Calculations on the (1 0 0) surface of NaO$_{2}$Cl (C2/c) (8.7 Å thick layer) with DFT (LDA) (remark: doubtful: it includes the strain energy of another functional's geometry) yield a surface energy of 0.29 J/m².
With DFT (r2SCAN), we obtain for Si substituting for Al in C15 ScAl2 (Fd-3m) (1 in 16) a density of states within about 0.4 eV of the Fermi level of 0.464 states/eV per atom.
With DFT (r2SCAN), we obtain for a (100) film of IrSn4 (about 13 Å thick, with Ga for the outermost Sn) a work function of 4.24 eV.
Calculations on a neutral germanium vacancy in ordered Sn$_{0.5}$Ge$_{0.125}$Si$_{0.375}$ (P1) (32-atom supercell, referenced to the pure elements) with vdW-DF-cx (remark: doubtful: it includes the strain energy of another functional's geometry) yield a formation energy of 0.77 eV.
With r2SCAN+rVV10, we obtain for an ultrathin sheet of MnS$_{2}$O$_{6}$F$_{2}$ (manganese(II) fluorosulfate) (P-3) (1 ML) an electron affinity of 2.30 eV.
With DFT (PBEsol), we obtain for calcium incorporated on the strontium sublattice (site 2 of 2) in Sr$_{3}$TaAl$_{2}$O$_{9}$ (P-3m1) (1/9 substitution) a density of states within about 0.4 eV of the Fermi level of 0.347 states/eV per atom.
Calculations on the (11-20) surface of Ta$_{4}$SnC$_{2}$As (P-6m2) (6.5 Å thick layer) with DFT (r2SCAN) (remark: doubtful) yield a density of states within about 0.2 eV of the Fermi level of 0.373 states/eV per atom.
With r2SCAN+rVV10, we obtain for a neutral Mn vacancy in Ca3MnNiO6 (R-3c) (44-atom cell, from the pure elements) (remark: not the ground state) a formation energy of 9.49 eV.